Computed values

- Mo (110), bare, reaction MoCl5 → MoCl4* + Cl* at a full inhibitor layer of pinacolborane (bound by HBpin → BC6H12O2* + ½ H2; 2.6 per nm²), 1.54 nm² supercell: rev-vdW-DF2//r²SCAN+rVV10 (remark: not checked against measurements; an unconfirmed saddle) apparent activation energy relative to the separated reactants -0.06 eV
- α-cristobalite SiO2(101) terminated by 4.9 non-geminal single silanol groups per nm², reaction O-Hf(NEt2)3* + H2S → O-Hf(NEt2)2(SH)* + HNEt2 (co-reactant's ligand exchange; following O-H* + Hf(NEt2)4 → O-Hf(NEt2)3* + HNEt2; the grafted Hf is bonded to one O and one OH of the surface), 1.63 nm² surface cell: rev-vdW-DF2//r²SCAN+rVV10 (remark: r2SCAN+rVV10 missed its lab check on barriers; a higher saddle may lie on the way; a lower path may exist) Ea from the adsorbed state 0.86 eV, TS energy vs. separated reactants 0.43 eV, Eb,rev referenced to the adsorbed products 1.01 eV
- IrF6* + B* -> IrF5* + BF* on Ir (211): RPBE//rev-vdW-DF2 (remark: this method puts whole depositions too far uphill) ΔE_rxn (species adsorbed separately) -2.08 eV
- TiC (Fm-3m, cubic), point defect Co_Ti, chemical-potential range limited by precipitation of the pure elements or by vacancies forming spontaneously, without other compounds as competing phases: PBEsol on r²SCAN geometries (remark: not checked against measurements) dissolution energy of Co from bulk Co (Ti-rich) 2.99 eV, dissolution energy of Co from bulk Co (C-rich) 2.33 eV
- amorphous InGaZnO4 with an O vacancy, quenched at a rate of 270 K/ps, number of atoms: 168, sample index: 4, Fermi level: CBM, reference: ½O2: DD-PBE0 (remark: a learned potential made the glass; not checked against measurements; corrected for the glass's own relaxation) E_f + Em (lowest formation energy, long-range migration barrier), q = +2 4.44 eV
- one selenium atom on free-standing single-layer hexagonal BN containing a single boron vacancy: HSE06-D3(BJ) on r²SCAN+rVV10 geometries (remark: barely checked against measurements) adsorption energy E_ads at the most favourable site (referenced to the free atom, positive means bound) 5.93 eV, energy relative to an adatom on the pristine sheet (at its deepest site) -5.45 eV
- pair of neutral Cl and Hf atoms in vacuum, lowest electronic state found, head-on collision, vs. center-of-mass energy: scalar-relativistic MP2 (remark: not checked against measurements; lacks spin-orbit coupling, which matters here) classical turning point at 1 eV 1.712 Å, classical turning point at 3 eV 1.656 Å, classical turning point at 10 eV 1.522 Å, classical turning point at 30 eV 1.324 Å, classical turning point at 100 eV 1.055 Å
- Pca21-phase ZrO2 with Ta on 12.5% and vacancies on 3.12% of the cation sites, the vacancies compensating the dopant charge, zero stress, one Zr27Ta4O64 special quasirandom structure (SQS): r²SCAN+rVV10 (remark: not checked against measurements) lattice constant a 5.254 Å, unit-cell dimension along the b axis 5.032 Å, lattice constant c 5.065 Å